Task: estimate the r2SCAN+rVV10 shifted to the HSE06 gap result for KIn2PuCl6 (potassium indium plutonium chloride) (space group R3).
Answer: long-wavelength limit of the optical refractive index n∞ 1.78, electronic part of the relative permittivity (εel) 3.16, refractive index at 589 nm 1.81, Δn (long-wavelength limit) 0.015, birefringence at 589 nm 0.016 and Abbe number 34

Task: estimate the r2SCAN shifted to the HSE06 gap result for RbH3As4O12 (space group P1).
Answer: long-wavelength limit of the optical refractive index n∞ 1.68, electronic part of the relative permittivity (εel) 2.81, refractive index at 589 nm 1.70, Δn (long-wavelength limit) 0.033, birefringence at 589 nm 0.032 and Abbe number 52

Task: estimate the r2SCAN shifted to the HSE06 gap result for Li10Mg4O9 (lithium magnesium oxide) (space group P42/nmc).
Answer: long-wavelength limit of the optical refractive index n∞ 1.63, electronic part of the relative permittivity (εel) 2.66, refractive index at 589 nm 1.65, Δn (long-wavelength limit) 0.009, birefringence at 589 nm 0.010 and Abbe number 45

Task: estimate the r2SCAN shifted to the HSE06 gap result for elpasolite Rb2KBiF6.
Answer: long-wavelength limit of the optical refractive index n∞ 1.50, electronic part of the relative permittivity (εel) 2.25, refractive index at 589 nm 1.52, Abbe number 46, photon energy at which the direct absorption coefficient reaches 1 μm⁻¹ 6.21 eV and computed optical absorption onset relative to Eg 0.07 eV

Task: estimate the r2SCAN+rVV10 shifted to the HSE06 gap result for C4H7O3N (space group Pc).
Answer: long-wavelength limit of the optical refractive index n∞ 1.55, electronic part of the relative permittivity (εel) 2.42, refractive index at 589 nm 1.57, Δn (long-wavelength limit) 0.124, birefringence at 589 nm 0.132 and Abbe number 60

Q: What does r2SCAN+U shifted to the HSE06 gap give for TaMoO4 (tantalum molybdenum oxide) (space group Cmmm)?
A: The long-wavelength limit of the optical refractive index n∞ is 2.37, the electronic part of the relative permittivity (εel) is 5.61, the refractive index at 589 nm is 2.54, the Δn (long-wavelength limit) is 0.322, the birefringence at 589 nm is 0.449 and the photon energy at which the direct absorption coefficient reaches 1 μm⁻¹ is 2.37 eV.

Q: What does r2SCAN shifted to the HSE06 gap give for Sc(H2PO4)3 (space group R3c)?
A: The long-wavelength limit of the optical refractive index n∞ is 1.51, the electronic part of the relative permittivity (εel) is 2.29, the refractive index at 589 nm is 1.53, the Δn (long-wavelength limit) is 0.031, the birefringence at 589 nm is 0.031 and the Abbe number is 69.

Q: What does r2SCAN+rVV10 shifted to the HSE06 gap give for CaHBr (space group P4/nmm)?
A: The long-wavelength limit of the optical refractive index n∞ is 1.92, the electronic part of the relative permittivity (εel) is 3.67, the refractive index at 589 nm is 1.96, the Δn (long-wavelength limit) is 0.012, the birefringence at 589 nm is 0.007 and the Abbe number is 30.

Q: What does r2SCAN+rVV10 shifted to the HSE06 gap give for Na3SmEr2Te6 (sodium samarium erbium telluride) (space group C2/m)?
A: The long-wavelength limit of the optical refractive index n∞ is 2.62, the electronic part of the relative permittivity (εel) is 6.86, the refractive index at 589 nm is 2.95, the Δn (long-wavelength limit) is 0.176, the birefringence at 589 nm is 0.318 and the photon energy at which the direct absorption coefficient reaches 1 μm⁻¹ is 2.86 eV.

Task: estimate the r2SCAN+rVV10 shifted to the HSE06 gap result for C26H18N8O6 (space group P-1).
Answer: long-wavelength limit of the optical refractive index n∞ 1.95, electronic part of the relative permittivity (εel) 3.81, Δn (long-wavelength limit) 0.408, birefringence at 589 nm 1.392, photon energy at which the direct absorption coefficient reaches 1 μm⁻¹ 1.76 eV and computed optical absorption onset relative to Eg 0.02 eV

Task: estimate the r2SCAN shifted to the HSE06 gap result for CeNpO2Te (space group I4mm).
Answer: long-wavelength limit of the optical refractive index n∞ 2.49, electronic part of the relative permittivity (εel) 6.22, refractive index at 589 nm 2.68, Δn (long-wavelength limit) 0.077, birefringence at 589 nm 0.070 and photon energy at which the direct absorption coefficient reaches 1 μm⁻¹ 2.40 eV

Q: What does r2SCAN+U shifted to the HSE06 gap give for Ba2UVO6 (barium uranium vanadium oxide) (space group R-3m)?
A: The long-wavelength limit of the optical refractive index n∞ is 2.14, the electronic part of the relative permittivity (εel) is 4.56, the refractive index at 589 nm is 2.22, the photon energy at which the direct absorption coefficient reaches 1 μm⁻¹ is 2.81 eV, the computed optical absorption onset relative to Eg is 0.53 eV and the photon energy at which the direct absorption coefficient reaches 10 μm⁻¹ is 3.52 eV.

Q: What does r2SCAN+rVV10 shifted to the HSE06 gap give for Na3LaNd2Te6 (sodium lanthanum neodymium telluride) (space group C2/m)?
A: The long-wavelength limit of the optical refractive index n∞ is 2.62, the electronic part of the relative permittivity (εel) is 6.89, the refractive index at 589 nm is 3.00, the Δn (long-wavelength limit) is 0.157, the birefringence at 589 nm is 0.275 and the photon energy at which the direct absorption coefficient reaches 1 μm⁻¹ is 2.69 eV.

Q: What does r2SCAN+rVV10 shifted to the HSE06 gap give for NaInP2S6 (space group Fdd2)?
A: The long-wavelength limit of the optical refractive index n∞ is 2.19, the electronic part of the relative permittivity (εel) is 4.78, the refractive index at 589 nm is 2.28, the Δn (long-wavelength limit) is 0.156, the birefringence at 589 nm is 0.183 and the Abbe number is 18.

Q: What does r2SCAN shifted to the HSE06 gap give for CsK3Bi2O5 (cesium potassium bismuth oxide) (space group Cm)?
A: The long-wavelength limit of the optical refractive index n∞ is 1.83, the electronic part of the relative permittivity (εel) is 3.36, the refractive index at 589 nm is 1.89, the Δn (long-wavelength limit) is 0.078, the birefringence at 589 nm is 0.090 and the Abbe number is 19.

Task: estimate the r2SCAN+rVV10 shifted to the HSE06 gap result for C22H30Cl4N8Pd (space group P-1).
Answer: long-wavelength limit of the optical refractive index n∞ 1.70, electronic part of the relative permittivity (εel) 2.88, refractive index at 589 nm 1.72, Δn (long-wavelength limit) 0.181, birefringence at 589 nm 0.191 and Abbe number 37